First-principles data

Calculations on the neutral point defect Ga_In (site 5 of 5) in As3GaIn5P3 [Pm, monoclinic] (simulation box of 24 atoms) with r2SCAN yield a mean outward shift of the defect site's first shell of neighbours of -0.120 Å and a largest shift of a host atom of 0.145 Å.
Calculations on a neutral Pt vacancy in Y4PtAu3 [Pmm2] (32-atom cell) with r2SCAN yield a mean outward shift of the defect site's first shell of neighbours of 0.036 Å and a largest shift of a host atom of 0.104 Å.
With r2SCAN, we obtain for the neutral point defect V_Se (site 2 of 7) in Cd5SSe7Zn3 [R3m, rhombohedral] (simulation box of 48 atoms) a mean outward shift of the defect site's first shell of neighbours of -0.546 Å and a largest shift of a host atom of 0.723 Å.
With r2SCAN, we obtain for the neutral point defect V_Zn in zinc aluminum telluride (Zn3Al2Te6) [R3, rhombohedral] (simulation box of 33 atoms) a mean outward shift of the defect site's first shell of neighbours of -0.304 Å and a largest shift of a host atom of 1.138 Å.
Calculations on the neutral point defect Se_Mo (site 1 of 3) in Mo3S4Se4W [Pmm2, orthorhombic] (simulation box of 24 atoms) with r2SCAN+rVV10 yield a mean outward shift of the defect site's first shell of neighbours of 0.080 Å and a largest shift of a host atom of 0.124 Å.
With r2SCAN, we obtain for the neutral point defect V_S (site 2 of 2) in HgS2Te3Zn4 [R3m, rhombohedral] (simulation box of 40 atoms) a mean outward shift of the defect site's first shell of neighbours of -0.094 Å and a largest shift of a host atom of 0.864 Å.
Calculations on a neutral Pd-on-Au antisite in Pd2AuBi4 [R-3m] (28-atom cell) with r2SCAN yield a mean outward shift of the defect site's first shell of neighbours of -0.070 Å and a largest shift of a host atom of 0.111 Å.
Calculations on the neutral point defect Sc_Bi in scandium titanium bismuth antimonide (Sc2Ti2BiSb) [I4mm, tetragonal] (simulation box of 30 atoms) with r2SCAN yield a mean outward shift of the defect site's first shell of neighbours of -0.012 Å and a largest shift of a host atom of 0.058 Å.
With r2SCAN, we obtain for the neutral point defect V_Rb (7-fold site) in rubidium iron iodide (Rb2FeI4) [P2_1, monoclinic] (simulation box of 28 atoms) a mean outward shift of the defect site's first shell of neighbours of 0.076 Å and a largest shift of a host atom of 0.569 Å.
With r2SCAN, we obtain for the neutral point defect Co_W in intermetallic WMoRh2Co4 [Amm2, orthorhombic] (simulation box of 32 atoms) a mean outward shift of the defect site's first shell of neighbours of -0.018 Å and a largest shift of a host atom of 0.027 Å.
With r2SCAN, we obtain for the neutral point defect Rh_Mg in intermetallic MgRh4Zn3 [R-3m, rhombohedral] (simulation box of 32 atoms) (remark: doubtful: the result may have an error that comes from the set-up or the analysis) a mean outward shift of the defect site's first shell of neighbours of -0.014 Å.
With HSE06, we obtain for the neutral point defect V_S in BrHK2S [P2_1/m, monoclinic] (simulation box of 40 atoms) a mean outward shift of the defect site's first shell of neighbours of -1.342 Å and a largest shift of a host atom of 1.343 Å.
With r2SCAN, we obtain for the neutral point defect Se_S (site 2 of 3) in SSeZn2 [P1, triclinic] (simulation box of 36 atoms) a mean outward shift of the defect site's first shell of neighbours of 0.087 Å and a largest shift of a host atom of 0.093 Å.
With r2SCAN, we obtain for the neutral point defect V_Ta in intermetallic ZrTa2Ir9 [P4/mmm, tetragonal] (simulation box of 24 atoms) a mean outward shift of the defect site's first shell of neighbours of -0.039 Å and a largest shift of a host atom of 0.145 Å.
With r2SCAN, we obtain for the neutral point defect V_La (12-fold site) in lanthanum aluminum silicide (La3Al4Si6) [P-3m1, trigonal] (simulation box of 52 atoms) a mean outward shift of the defect site's first shell of neighbours of -0.034 Å and a largest shift of a host atom of 0.117 Å.
With r2SCAN, we obtain for a neutral Pb-on-Se antisite in Pb2SeTe [P4/nmm] (32-atom cell) a mean outward shift of the defect site's first shell of neighbours of 0.083 Å and a largest shift of a host atom of 0.209 Å.